First-principles data

Formula	Symmetry	Case	Theory	Remark	Thin-film resistivity at 295 K (5 nm thick) [μΩ cm]	Thin-film resistivity at 295 K (10 nm thick) [μΩ cm]	Thin-film resistivity at 295 K (20 nm thick) [μΩ cm]	Thin-film resistivity at 295 K (50 nm thick) [μΩ cm]
YAu2Si2	No. 139	grain-boundary-free, perfectly rough surfaces (p = 0), orientationally averaged	r2SCAN with spin–orbit coupling + a Boltzmann size-effect model	not checked against measurements; its bulk resistivity comes from a calculation that missed its lab check	37.6	29.1	24.7	22.1